{"formula": "Co3Cu3Sn2", "sg": "Pmmm", "case": "[010] axis strained uniaxially by +1%", "xc": "PBEsol+DMFT", "calculated E_gap [eV]": 0.0}
{"formula": "C12Br8N4S2", "sg": "C2/m", "case": "using the C12Cl8N4S2 cell parameters", "xc": "HISS+SOC", "remark": "doubtful: the gap is so narrow that the bands may be crossed or inverted", "calculated E_gap [eV]": 0.1}
{"formula": "CrNi2S4", "sg": "P-1", "case": "using the CrV2S4 cell parameters", "xc": "r²SCAN", "calculated E_gap [eV]": 0.0}
{"formula": "La2Ir4GaSi3", "sg": "P-4m2", "xc": "HSE06", "calculated E_gap [eV]": 0.0}
{"formula": "HgGaSe2", "sg": "I4/mcm", "xc": "r²SCAN", "calculated E_gap [eV]": 0.0}
{"formula": "CaMg5ZnCu", "sg": "C2", "xc": "BEEF-vdW", "calculated E_gap [eV]": 0.0}
{"formula": "NbCoSi", "sg": "R-3m", "xc": "HSE06", "calculated E_gap [eV]": 0.5}
{"formula": "S7O6F30", "sg": "R-3", "xc": "DD-r2SCANH", "calculated E_gap [eV]": 8.7}
{"formula": "bcc Sn", "sg": "Im-3m", "case": "P = 1.5 GPa", "experiment": "Sn (α, Fd-3m) at ambient pressure: band gap 0.0 eV (0 K)", "xc": "HSE06", "calculated E_gap [eV]": 0.0}
{"formula": "NbWMo2", "sg": "Fm-3m", "case": "using the NbWCr2 cell parameters", "xc": "optB86b-vdW", "calculated E_gap [eV]": 0.0}
{"formula": "TaNb2WC4", "sg": "R3m", "case": "using the ZrNb2WC4 cell parameters", "xc": "HSE06", "calculated E_gap [eV]": 0.0}
{"formula": "LaGaN2", "sg": "P3_121", "case": "[0001] axis strained uniaxially by -2.4%", "xc": "PBEsol+D3", "calculated E_gap [eV]": 2.7}
{"formula": "TiWS2Se2", "sg": "P-3m1", "case": "using the NbWS2Se2 cell parameters", "xc": "HSE03", "calculated E_gap [eV]": 0.0}
{"formula": "In4Al2NAs5", "sg": "P3m1", "case": "(0001) in-plane biaxial strain of -3%, no out-of-plane cell relaxation", "xc": "HSE06", "calculated E_gap [eV]": 0.0}
{"formula": "ZrNbSe2Te2", "sg": "P3m1", "xc": "HISS", "calculated E_gap [eV]": 0.0}
{"formula": "CdV2S6", "sg": "C2/m", "case": "using the MnV2S6 cell parameters", "xc": "HSE06+D3(BJ)", "calculated E_gap [eV]": 0.0}
{"formula": "C10H2F4O2Se", "sg": "P-1", "xc": "HSE06+D3", "calculated E_gap [eV]": 4.0}
{"formula": "Cr6IrRh", "sg": "Pm-3", "case": "ε_biax = -1% in the (001) plane", "xc": "r²SCAN", "calculated E_gap [eV]": 0.0}
{"formula": "C5H8F4N2O", "sg": "C2/c", "case": "ε_biax = -0.75% in the (001) plane", "xc": "HSE06+D3(BJ)", "calculated E_gap [eV]": 6.4}
{"formula": "CdAlF5", "sg": "Immm", "xc": "PBEsol", "calculated E_gap [eV]": 4.7}
{"formula": "TiNbSi4", "sg": "F222", "case": "[010] axis strained uniaxially by -1.2%", "xc": "PBEsol", "calculated E_gap [eV]": 0.0}
{"formula": "Mg3Cd3S4Se2", "sg": "P3m1", "case": "using the Mg3Zn3S4Se2 cell parameters", "xc": "PBEsol", "calculated E_gap [eV]": 1.6}
{"formula": "Sr2In2S5", "sg": "Ima2", "xc": "r²SCAN", "calculated E_gap [eV]": 1.0}
{"formula": "SiC", "sg": "P3m1", "case": "ε_biax = +2% in the (11-20) plane", "experiment": "unstrained SiC (phase not stated): band gap 2.86 eV (298 K, one of two polymorphs)", "xc": "revTPSS", "calculated E_gap [eV]": 1.4}